rhombohedral Mg4Sb2Te (space group No. 166); vdW-DF-cx; volume 26.2 Å³ per atom
RaTiS3 (space group P63/mmc); r2SCAN+rVV10; volume 23.7 Å³ per atom
trigonal In2Ge3SiS2 (space group No. 156); r2SCAN+rVV10; volume 24.1 Å³ per atom
trigonal Cs7Cu3As2 (space group No. 164); DFT-r2SCAN; volume 63.2 Å³ per atom
NaLiMnBi3 (space group P4/nmm); r2SCAN+rVV10; volume 26.4 Å³ per atom
HgSnSe3 (space group C222); r2SCAN+rVV10; volume 30.0 Å³ per atom
cubic AlSBr (space group No. 198); DFT-r2SCAN; volume 27.9 Å³ per atom
rhombohedral CdI (space group No. 160); r2SCAN+rVV10; volume 37.0 Å³ per atom